With rev-vdW-DF2, we obtain for CaSnO2 (Pmmn) an average electron effective mass of 0.46 m_e.
With r2SCAN+rVV10, we obtain for C4H12Cl2CoN20 (P4nc) (at 8 GPa) (remark: doubtful) an average electron effective mass of 8.09 m_e.
Calculations on Pb2LaTaO6 (R-3) with HLE17 (remark: doubtful) yield an average electron effective mass of 7.25 m_e.
With r²SCAN, we obtain for FePb2TaO6 (I4/m) (remark: not the ground state; doubtful) an average electron effective mass of 0.97 m_e.
With HSE, we obtain for CaAg2SnS4 (I-42m) an average electron effective mass of 0.27 m_e.
With r2SCAN+D4, we obtain for Cu5PO4Te (P4/nmm) an average electron effective mass of 0.29 m_e.
Calculations on B4NPAs2 (P-4m2) with SCAN yield an average electron effective mass of 0.32 m_e.
With GGA-PBEsol, we obtain for CaO2 (Pa-3) (remark: doubtful) an average electron effective mass of 3.25 m_e.
With WC, we obtain for Mg2SnTe4 (I-42m) an average electron effective mass of 0.47 m_e.
Calculations on PbGe2SeTe2 (Immm) with optB88-vdW (remark: doubtful) yield an average electron effective mass of 0.13 m_e.
With r2SCAN+rVV10, we obtain for C18H15BrF3NO (P1) an average electron effective mass of 2.07 m_e.
Calculations on GeSi2O6 (C222) (+1.6% biaxial strain in the (001) plane) with GGA-PBEsol yield an average electron effective mass of 0.54 m_e.
With r²SCAN, we obtain for CdHg3Mg4S2Se6 (Cm) an average electron effective mass of 0.11 m_e.
With AM05, we obtain for cubic double perovskite Ba2ZnWO6 an average electron effective mass of 1.43 m_e.
Calculations on GeTi3O8 (P2/m) with GGA-PBEsol yield an average electron effective mass of 0.78 m_e.
With r2SCAN+rVV10, we obtain for NiTa2Cl12 (P-1) (remark: doubtful) an average electron effective mass of 3.92 m_e.
With rev-vdW-DF2, we obtain for P2S3 (P21/c) an average electron effective mass of 1.21 m_e.
With WC, we obtain for PbCd4Se5 (I-4) an average electron effective mass of 2.46 m_e.
With LDA, we obtain for KNiO6I (P312) an average electron effective mass of 2.83 m_e.
Calculations on Ba3ZrSn2O9 (P4/mmm) (at 3 GPa) with optB88-vdW yield an average electron effective mass of 0.25 m_e.
Calculations on WSCl4 (P-1) with r2SCAN+D3(BJ) (remark: doubtful) yield an average electron effective mass of 3.40 m_e.
Calculations on ZrSiSe4 (I41/amd) with TASK yield an average electron effective mass of 0.31 m_e.
Calculations on MgLi2SiS2Se2 (C2) with MS0 yield an average electron effective mass of 0.52 m_e.
With GGA-PBEsol, we obtain for orthorhombic BaSiO3 (at 6 GPa) an average electron effective mass of 0.41 m_e.